{"compound": "Ca3Pd2In3Ge", "space_group": "P-62m", "system": "(10-10) face, 6.6 Å slab", "method": "vdW-DF-cx", "remark": "doubtful: it includes the strain energy of another functional's geometry", "E_surf [J/m2]": 1.1}
{"compound": "VGa2Al8", "space_group": "P-1", "system": "(001) face, 6.9 Å slab", "method": "MS-B86bl", "remark": "doubtful: it includes the strain energy of another functional's geometry", "E_surf [J/m2]": 1.0}
{"compound": "Hf2InN", "space_group": "R3m", "system": "(11-20) face, 4.8 Å slab", "method": "r2SCAN meta-GGA", "E_surf [J/m2]": 1.8}
{"compound": "HfPtPd2", "space_group": "Cmcm", "system": "(001) face, 4.6 Å slab", "method": "DFT (PBEsol)", "E_surf [J/m2]": 1.9}
{"compound": "NiS2", "space_group": "Pnnm", "system": "(100) surface, 13.6 Å film", "method": "HSE06 hybrid DFT", "remark": "doubtful: it includes the strain energy of another functional's geometry", "E_surf [J/m2]": 0.5}
{"compound": "EuH2 (europium(II) hydride)", "space_group": "Pnma", "system": "(010) face, 5.4 Å slab", "method": "PET-OMat-S (machine-learned potential)", "E_surf [J/m2]": 0.6}
{"compound": "Sc5ZrRh4", "space_group": "P4/mmm", "system": "(110) face, 6.8 Å slab", "method": "PET-OMat-S (machine-learned potential)", "E_surf [J/m2]": 1.4}
{"compound": "Pd2Ag5", "space_group": "C2/c", "system": "(001) surface, 3.7 Å film", "method": "DFT (PBEsol)", "E_surf [J/m2]": 1.5}
{"compound": "Zr2Ti3Si4", "space_group": "P21/c", "system": "(010) surface, 13.5 Å film", "method": "HSE06 hybrid DFT", "remark": "doubtful: it includes the strain energy of another functional's geometry", "E_surf [J/m2]": 2.5}
{"compound": "Sr2SiO4 (strontium orthosilicate)", "space_group": "P21/m", "system": "(100) face, 10.4 Å slab", "method": "SCAN+rVV10", "remark": "doubtful: it includes the strain energy of another functional's geometry", "E_surf [J/m2]": 0.9}
{"compound": "In (indium)", "space_group": "P63/m", "system": "(11-20) face, 8.8 Å slab", "method": "HSE06 hybrid DFT", "remark": "doubtful: it includes the strain energy of another functional's geometry", "E_surf [J/m2]": 0.3, "experiment": "In (I4/mmm): mean surface energy = 0.63 J/m² (generally measured just below the melting point)"}
{"compound": "FrRb4H5", "space_group": "Immm", "system": "(100) surface, 6.4 Å film", "method": "PET-MAD-S 1.6 (machine-learned potential)", "E_surf [J/m2]": 0.3}
{"compound": "CaNiGe", "space_group": "P4/nmm", "system": "(100) surface, 12.4 Å film", "method": "HISS", "remark": "doubtful: it includes the strain energy of another functional's geometry", "E_surf [J/m2]": 0.9}
{"compound": "Pb2SnS3", "space_group": "Imm2", "system": "(010) surface, 8.8 Å film", "method": "SCAN", "remark": "doubtful: it includes the strain energy of another functional's geometry", "E_surf [J/m2]": 0.3}
{"compound": "Ti4GaC2Se", "space_group": "P-6m2", "system": "(11-20) face, 4.7 Å slab", "method": "r2SCAN meta-GGA", "E_surf [J/m2]": 2.2}
{"compound": "La5P4Sb", "space_group": "C2/m", "system": "(100) surface, 18.6 Å film", "method": "HSE06 hybrid DFT", "remark": "doubtful: it includes the strain energy of another functional's geometry", "E_surf [J/m2]": 1.4}
{"compound": "KOsF6 (potassium hexafluoroosmate(V))", "space_group": "R-3", "system": "(11-20) face, 11.3 Å slab", "method": "SevenNet-l3i5 (machine-learned potential)", "E_surf [J/m2]": 0.1}
{"compound": "ScPt2Zn", "space_group": "P4/mmm", "system": "(110) face, 4.7 Å slab", "method": "vdW-DF", "E_surf [J/m2]": 1.2}
{"compound": "InGaAl2O6", "space_group": "C2/c", "system": "(001) face, 10.4 Å slab", "method": "r²SCAN+D3(BJ)", "E_surf [J/m2]": 1.3}
{"compound": "ordered In2S1.5Se1.5", "space_group": "C2", "system": "(100) face, 14.7 Å slab", "method": "HSEsol", "remark": "doubtful: it includes the strain energy of another functional's geometry", "E_surf [J/m2]": 0.4}
{"compound": "SrAgO2", "space_group": "C2/m", "system": "(110) surface, 20.0 Å film", "method": "MACE-MPA-0 (machine-learned potential)", "E_surf [J/m2]": 1.0}
{"compound": "HfNiGe", "space_group": "Pnma", "system": "(010) face, 5.7 Å slab", "method": "DFT-LDA", "remark": "doubtful: it includes the strain energy of another functional's geometry", "E_surf [J/m2]": 2.6}
{"compound": "Y3PtAu2In3", "space_group": "P-62m", "system": "(10-10) face, 6.6 Å slab", "method": "vdW-DF3-opt1", "remark": "doubtful: it includes the strain energy of another functional's geometry", "E_surf [J/m2]": 1.5}
{"compound": "V3Ru", "space_group": "Fm-3m", "system": "(110) face, 10.4 Å slab", "method": "r2SCAN meta-GGA", "E_surf [J/m2]": 3.0}
{"compound": "Sc2InS", "space_group": "R3m", "system": "(11-20) surface, 3.5 Å film", "method": "HSE06 hybrid DFT", "remark": "doubtful: it includes the strain energy of another functional's geometry", "E_surf [J/m2]": 1.1}
{"compound": "TiRh2Si", "space_group": "I4/mmm", "system": "(100) face, 7.8 Å slab", "method": "HSE06 hybrid DFT", "remark": "doubtful: it includes the strain energy of another functional's geometry", "E_surf [J/m2]": 2.5}
{"compound": "CaPdCd", "space_group": "Pnma", "system": "(010) face, 8.6 Å slab", "method": "HSE06 hybrid DFT", "remark": "doubtful: it includes the strain energy of another functional's geometry", "E_surf [J/m2]": 0.9}
{"compound": "AuAlS2", "space_group": "P42/m", "system": "(101) face, 12.5 Å slab", "method": "MACE-MPA-0 (machine-learned potential)", "E_surf [J/m2]": 0.3}
{"compound": "Pt2Pd7", "space_group": "P-31m", "system": "(11-20) face, 9.5 Å slab", "method": "TM", "remark": "doubtful: it includes the strain energy of another functional's geometry", "E_surf [J/m2]": 2.2}
{"compound": "YNbSi", "space_group": "P4/nmm", "system": "(100) surface, 13.9 Å film", "method": "PET-OMat-S (machine-learned potential)", "E_surf [J/m2]": 1.7}
{"compound": "AgCuGa4", "space_group": "P4/mmm", "system": "(101) face, 3.4 Å slab", "method": "r2SCAN meta-GGA", "E_surf [J/m2]": 0.7}
{"compound": "Pd4Al", "space_group": "P213", "system": "(001) face, 9.9 Å slab", "method": "MS-B86bl", "remark": "doubtful: it includes the strain energy of another functional's geometry", "E_surf [J/m2]": 1.7}